rev-vdW-DF2 run on α-cristobalite SiO2(101) with 4.9 single silanols per nm², band of the antisymmetric C-H stretch of CH3 bonded to Si (6 modes per cell) at the reacting site before the step O-SiMe3* + Sn(NMe2)4 → O-Sn(NMe2)3* + SiMe3(NMe2) (earlier: SiMe3(NMe2) binds at O-H and loses NMe2 as HNMe2), 1.6 nm² cell (remark: not checked against measurements) finished: infrared intensity I_⊥ (per cell, field perpendicular to the surface plane) = 14 km/mol